DFT results

T-phase (P42/nmc) HfO$_2$ (110) film with 6 layers of metal ions and vacuum on both sides, indexed on a 3.6 × 3.6 × 5.2 Å cell, with 2 × (O replaced by 2 F) on each face per 26 Å² cell by one-shot HSE06 on r2SCAN+rVV10 orbitals and geometries (remark: not checked against measurements; it may have no barrier to the lower form; only metastable) => surface energy (mean of both faces, relative to the crystal and free HF and H2O at 0 K) -1.41 J/m2, E$_{rel}$ w.r.t. bulk monoclinic P21/c, HF(g) and H$_2$O(g) at 0 K -225.4 meV per cation
Rh$_2$Si (space group Pnma), (100)-oriented surface, outer planes as cut: Si/Rh/Rh/Rh at depths of 0.0/0.3/1.1/1.3 Å, axes: 5.5 × 3.9 × 7.4 Å by r2SCAN+rVV10//rev-vdW-DF2 (remark: not checked against measurements) => surface energy 2.81 J/m2